DFT results

| formula | space group | theory | mean atomic volume [A^3/atom] |
|---|---|---|---|
| C₁₂H₈CuN₁₀ | P2₁/c, monoclinic | r2SCAN+rVV10 | 11 |